First-principles data

DFT (r2SCAN) gives an O vacancy near the interface of SiO2 on Si0.75Ge0.25(001) strained to Si (5.7 Å into the amorphous SiO2 from interface 1, total charge 0, reaction: Si-Si + H2 → Si-H + H-Si) (remark: one path at one site in one model; not checked against measurements) an ETS − EIS of 1.67 eV, an activation energy for the reverse reaction, Ea,r of 3.39 eV and a ΔE = E_final − E_initial of -1.72 eV.
HISS gives V_O near the m-HfO₂(001)/a-SiO₂ interface (0.6 Å into the amorphous SiO2 from interface 1, total charge 0, reaction: the O vacancy + H2 → 2 H on its cations) (remark: one path at one site in one model; a lower spin state wasn't relaxed; not checked against measurements) an ETS − EIS of 0.40 eV and an activation energy for the reverse reaction, Ea,r of 2.10 eV.